| Compound | Symmetry | Method | Result |
|---|---|---|---|
| Mg₃AlGaO₆ | R3m, #160 | MACE-MPA-0 (machine-learned potential) | shear modulus (Hill average) 42.25 GPa; Young's modulus (Hill average) 115.7 GPa; elastic constant C11 205.5 GPa; elastic constant C12 152.9 GPa; elastic constant C13 89.55 GPa; elastic constant C33 255.4 GPa |
| Cd2Hg3Te5 | R3m | PBEsol | shear modulus (Hill average) 14.02 GPa; Young's modulus (Hill average) 37.83 GPa; elastic constant C11 64.95 GPa; elastic constant C12 32.57 GPa; elastic constant C13 28.06 GPa; elastic constant C33 68.14 GPa |
| NaKHgTe | F-43m | PET-OMat-S (machine-learned potential) | shear modulus (Hill average) 5.78 GPa; Young's modulus (Hill average) 15.56 GPa; elastic constant C11 31.39 GPa; elastic constant C12 9.70 GPa; elastic constant C44 3.68 GPa; Poisson's ratio (Hill average) 0.347 |
| Ag₂GeSTe₂ | Cmc2₁, #36 | PET-OMat-S (machine-learned potential) | shear modulus (Hill average) 10.69 GPa; Young's modulus (Hill average) 29.44 GPa; Poisson's ratio (Hill average) 0.377; longitudinal speed of sound in a polycrystal 3.124 km/s; transverse speed of sound in a polycrystal 1.388 km/s; elastic Debye temperature 152.3 K |
| CdTiTeO₆ | P312, #149 | PET-OMAD-S+D3(BJ) (machine-learned potential) | shear modulus (Hill average) 49.01 GPa; Young's modulus (Hill average) 130.1 GPa; elastic constant C11 252.8 GPa; elastic constant C12 132.4 GPa; elastic constant C13 78.12 GPa; elastic constant C33 133.7 GPa |
| ZnSnSbP | Cc | PET-OMAD-S (machine-learned potential) | shear modulus (Hill average) 27.22 GPa; Young's modulus (Hill average) 70.26 GPa; highest zone-centre vibration of the computed cell 328.4 cm⁻¹; energy of mixing from ZnSnP2 and ZnSnSb2 in the I-42d structure 20.92 meV/atom; Poisson's ratio (Hill average) 0.290; longitudinal speed of sound in a polycrystal 4.152 km/s |
| NaIn₃As₂Te₂ | P4̄m2, #115 | PET-OMat-S (machine-learned potential) | shear modulus (Hill average) 6.81 GPa; Young's modulus (Hill average) 19.01 GPa; elastic constant C11 57.70 GPa; elastic constant C12 11.26 GPa; elastic constant C13 22.64 GPa; elastic constant C33 46.66 GPa |
| Ni₂CoIn₃ | Cmmm, #65 | MACE-MPA-0 (machine-learned potential) | shear modulus (Hill average) 43.03 GPa; Young's modulus (Hill average) 111.3 GPa; Poisson's ratio (Hill average) 0.293; longitudinal speed of sound in a polycrystal 4.235 km/s; transverse speed of sound in a polycrystal 2.291 km/s; elastic Debye temperature 292.7 K |